Crystal; Symmetry; System; Theory; Result
CrAlP2O2N4; Pmc21, orthorhombic; -; r2SCAN; bulk modulus 245 GPa
MnTiGe; P-62m, hexagonal; -; revTPSS; cell volume per atom 13.4 Å³/atom
SnInAgSe4; I-4, tetragonal; bands: hse06, direction: fastest, kelvin: 300, field: 100, length: 50; ensemble Monte Carlo (on r²SCAN's valleys corrected by HSE06); "transient electron drift velocity averaged over the initial 50 nm at 100 kV/cm 3.24 10⁷ cm/s; MC-simulated electron mobility μn along the applied field 980 cm²/(V s)"
Al4HfC4; R3m, rhombohedral; -; r2SCAN; bulk modulus 186 GPa